With r2SCAN+rVV10, we obtain for LaSbSe (space group P4/nmm) (element: La) a V$_{zz}$(La) of 0.90 10²¹ V/m², an asymmetry parameter of the electric field gradient at the lanthanum site of 0.00, a ¹³⁹La quadrupolar coupling constant of 4.46 MHz and a frequency of the ¹³⁹La ±5/2 ↔ ±7/2 NQR transition of 0.96 MHz. Calculations on strontium lanthanum tin selenide (SrLa$_3$SnSe$_3$) (space group Pm-3m) (element: La) with r2SCAN+rVV10 yield a V$_{zz}$(La) of -11.39 10²¹ V/m², an asymmetry parameter of the electric field gradient at the lanthanum site of 0.00, a ¹³⁹La quadrupolar coupling constant of 56.76 MHz and a frequency of the ¹³⁹La ±5/2 ↔ ±7/2 NQR transition of 12.16 MHz.